Calculated properties

orthorhombic In₂TeS (space group Pmn2₁, orthorhombic), +1.2% uniaxial deformation along [001] / DFT (PBEsol) / cell parameter a 4.195 Å / b-axis lattice constant 4.624 Å / cell length c 11.27 Å / D_calc 5.916 g/cm³ / mean NN distance 2.639 Å / shortest center-to-vertex distance in the In coordination polyhedron 2.555 Å
rhombohedral KCuCl₂ (space group R3̄m, rhombohedral), under biaxial strain of -1% in the (0001) plane / TASK / calculated energy gap 4.8 eV